## ordered MgSn0.5Si0.5As2 (I-4, #82), (100) surface plane, 15.0 Å film
DFT-r2SCAN results
E_surf: 0.86 J m-2